## freestanding Hf₀.₅Zr₀.₅O₂ membrane with (111) faces and 5 cation layers, derived from the centrosymmetric Pbcn polymorph, indexed on a 4.9 × 5.7 × 5.2 Å cell, Hf and Zr in alternate planes, with 2 H2O taken up on each face per 48 Å² cell
one-shot HSE06 on r2SCAN+rVV10 orbitals and geometries results
remark: not checked against measurements; sensitive to the arrangement of H; the k-mesh can miss a band edge
electron affinity (from the bulk band edge, face with the higher vacuum level): 2.17 eV
electron affinity (from the bulk band edge, face with the lower vacuum level): 2.00 eV

## vacuum-separated ZrO₂ (110) slab containing 16 cation layers and constructed from the monoclinic structure (space group P21/c), bare
one-shot HSE06 on r2SCAN+rVV10 orbitals and geometries results
remark: not checked against measurements; the k-mesh can miss a band edge
electron affinity (from the bulk band edge, mean of both faces): 1.54 eV